Simulation summary

crystal & space group & functional & result \\
\hline
hexagonal InCuZr & P$\bar{6}$2m & r2SCAN & number of electrons in occupied 4d states per Zr atom 3.1; occupied Zr 4d band center relative to the Fermi level -1.92 eV; number of electrons in occupied 3d states per Cu atom 9.6; occupied Cu 3d band center relative to the Fermi level -3.60 eV; number of electrons in occupied 5s states per In atom 1.1; occupied In 5s band center relative to the Fermi level -6.49 eV \\
tetragonal Au$_5$Mg$_4$Sb & P4/mmm & r2SCAN & average net Bader charge per Mg atom 1.63 e; average net Bader charge per Au atom -1.35 e; average net Bader charge per Sb atom 0.27 e \\
Sc4Ir2PtZn & R-3m & r2SCAN & wavelength of the dip in reflectivity 420 nm; reflectivity at the dip wavelength 29 % \\
Ca5Pd2Sn & I4/mcm & r2SCAN & intraband plasma frequency 2.38 eV; root mean square (RMS) electron velocity on the Fermi surface 3.21 ×10⁵ m/s; resistivity–mean free path product (ρλ) 30.5 ×10⁻¹⁶ Ω m²; lowest plasma frequency ω$_p$ 2.19 eV; highest plasma frequency ω$_p$ in any direction 2.46 eV; resistivity scaling figure of merit ρλ for the best axis 29.0 ×10⁻¹⁶ Ω m² \\